compound  functional  remark  energy per unit area to separate the interface into unrelaxed slabs [J/m²]  monolayer–substrate separation [angstrom]  contact work function [eV]  ΔE_vac on adding the sheet [eV]
1L-Bi₂Te₃ in contact with HfN(100)  r2SCAN+rVV10  -  1.307  2.92  2.272  1.770
monolayer ZrSe3 on VN(100)  r2SCAN+rVV10  the sheet didn't stay whole  1.297  2.775  3.795  1.262
monolayer Sb2Te3 on NbC(100)  r2SCAN+rVV10  the sheet didn't stay whole  0.663  2.989  3.763  0.389
monolayer PtS2 on Ru(11-20)  r2SCAN+rVV10  the sheet didn't stay whole  5.393  1.37  4.463  1.143
1L-WS₂ in contact with TiN(110)  r2SCAN+rVV10  -  1.106  2.548  3.070  1.091
1L-Bi₂Se₃ in contact with HfTe₂  r2SCAN+rVV10  -  0.238  3.463  4.871  0.094
1L-GaS in contact with Pb(111)  r2SCAN+rVV10  -  0.291  3.409  3.887  0.149
1L-h-BN in contact with Sc(10-10)  r2SCAN+rVV10  -  1.347  2.273  3.669  -0.768